First-principles data

compound; space group; case; method; remark; result; measured
NaCuMn2F8; P-1, triclinic; -; HSE; -; E_g^HSE06 2.43 eV; -
Ca2Hg2FeO5; C2/m, monoclinic; -; r2SCAN+U; -; "maximum atomic magnetic moment μ_max 3.70 μB; magnetisation μ_0M 0.00 T; lowest energy among non-FM spin configurations, referenced to FM -103 meV per magnetic atom"; -
Ag2Sr8Se9; R-3m, rhombohedral; -; GGA-PBE; -; magnetization M 0.00 μ_B/atom; -
Lu6Ni2Sn; Immm; -; r²SCAN; -; "ρ 10.17 g cm⁻³; formation energy with respect to competing phases 21 meV atom⁻¹; cohesive energy E_c 4.71 eV atom⁻¹; DOS at E_F 0.64 per eV per atom"; -
Cs2CdGeBr6; P4mm, tetragonal; -; HSE; -; calculated energy band gap 1.60 eV; -
KNb3O4F2; C2; no spin; r²SCAN; -; "ρ 4.55 g cm⁻³; cohesive energy E_c 5.99 eV atom⁻¹"; -
NbPb8Se; P3m1, trigonal; -; r²SCAN; -; magnetization M 0.00 μ_B/atom; -
Fe3Co3Ga2; Pn-3m, cubic; -; GGA-PBE; -; "ρ 8.58 g cm⁻³; formation energy with respect to competing phases 18 meV atom⁻¹; cohesive energy E_c 4.56 eV atom⁻¹; DOS at E_F 0.81 per eV per atom"; -
211 MAX phase Cr2AlC; -; -; r²SCAN; -; formation energy -0.13 eV atom⁻¹; -
Na3FeO2; C2/m; -; r²SCAN; -; magnetization M 0.00 μ_B/atom; -
SrAgAs; P63/mmc, hexagonal; -; HSEsol; -; formation energy -0.91 eV atom⁻¹; -
CaCN2; R-3m; -; GGA-PBE; -; "ρ 2.24 g cm⁻³; formation energy with respect to competing phases -405 meV atom⁻¹; cohesive energy E_c 5.96 eV atom⁻¹"; density = 2.29 g/cm³ (hexagonal, 298 K)
LiCuS; P4/nmm; -; r2SCAN+rVV10; -; mean atomic volume 17.1 Å³/atom; -
EuSn(BO3)2; R-3; -; r²SCAN; the magnetic order is undecided; magnetization M 0.70 μ_B/atom; -
RbNa2Zn3As3; P6322, hexagonal; -; r²SCAN; -; mean atomic volume 24.6 Å³/atom; -
CaTa2O4; Pmc21, orthorhombic; -; HSE; -; calculated direct gap E_g^dir 2.65 eV; -